NiTe (R3m) by PBEsol -> average DOS within approximately ±0.2 eV of the Fermi level 0.545 states/eV per atom
Ga₄C (P4̄3m, cubic) by LDA -> average DOS within approximately ±0.2 eV of the Fermi level 0.334 states/eV per atom
half-Heusler SnCuMg by LDA -> average DOS within approximately ±0.2 eV of the Fermi level 0.329 states/eV per atom, Fermi velocity averaged over the Fermi surface 10.20 10⁵ m/s
Ni₂MnSi (Fm3̄m, cubic) by PBE -> average DOS within approximately ±0.2 eV of the Fermi level 0.675 states/eV per atom, Fermi velocity averaged over the Fermi surface 3.942 10⁵ m/s, spin polarisation of the electronic states near the Fermi level -30.17 %, largest atomic spin magnetic moment 3.137 Bohr magnetons
ordered Al₀.₅Ga₀.₅ (P4/mmm, tetragonal), pressure: 8 GPa by LDA (remark: doubtful) -> average DOS within approximately ±0.2 eV of the Fermi level 0.337 states/eV per atom
La2BiNiO6 (P4/mmm) by LDA+U -> average DOS within approximately ±0.2 eV of the Fermi level 0.096 states/eV per atom, spin polarisation of the electronic states near the Fermi level -4.19 %
NbTa5IrPt (Pmm2), +2% biaxial strain in the (100) plane by r2SCAN -> average DOS within approximately ±0.2 eV of the Fermi level 0.713 states/eV per atom, strain energy Es 21.44 meV atom⁻¹, average in-plane stress (σxx + σyy)/2 (tensile > 0) 9.762 GPa
NiCoSi₄ (P4/mmm, tetragonal), ε_[001] = +1%, uniaxial by r2SCAN -> average DOS within approximately ±0.2 eV of the Fermi level 0.186 states/eV per atom
GePbCSn (Pmm2, orthorhombic), pressure: 4.5 GPa by MS2 -> average DOS within approximately ±0.2 eV of the Fermi level 0.229 states/eV per atom
Zr3CN2 (Immm), +2% uniaxial strain along [001], other dimensions held by PBEsol -> average DOS within approximately ±0.2 eV of the Fermi level 0.289 states/eV per atom, strain energy Es 6.735 meV atom⁻¹, uniaxial stress (+ tensile, − compressive) 9.060 GPa
Nb₃Ti₃C₄ (P3̄m1, trigonal), pressure: 10 GPa by PBEsol -> average DOS within approximately ±0.2 eV of the Fermi level 0.399 states/eV per atom
PbCdTe2 (P-6m2), at 3 GPa by revTPSS -> average DOS within approximately ±0.2 eV of the Fermi level 0.471 states/eV per atom
δ-Ni₂Al₃ by r²SCAN+rVV10 -> average DOS within approximately ±0.2 eV of the Fermi level 0.244 states/eV per atom
LuInAl2As4 (P4/mmm) by PBEsol -> average DOS within approximately ±0.2 eV of the Fermi level 0.321 states/eV per atom
TaWSe2Te2 (P-6m2) by LDA -> average DOS within approximately ±0.2 eV of the Fermi level 0.829 states/eV per atom
GeSi4C (P3m1), -2% biaxial strain in the (0001) plane by vdW-DF-cx -> average DOS within approximately ±0.2 eV of the Fermi level 0.173 states/eV per atom